Computed values

At the r2SCAN meta-GGA level, an O atom (of a hydroxyl; neighbours Zn at 1.93 Å (which has 4 O), In at 2.13 Å (6 O), Zn at 2.17 Å (5 O); H at 0.979 Å; 0.98 Å from the defect) at interstitial H (charge +1; as a hydroxyl; nearest metals Zn at 2.2 Å, Zn at 2.4 Å, In at 2.5 Å, Ga at 2.7 Å and Ga at 2.8 Å) in am-InGaZnO4 (remark: not checked against measurements; a learned potential made the glass; without the cell's charged background, about 0.2 eV higher per unit of positive charge; with the core hole its sign may differ) shows an initial-state O 1s binding-energy shift (relative to its element's mean in the defect-free film) of 0.75 eV and an initial-state O 1s binding-energy shift (relative to the same atom without the defect) of 0.53 eV.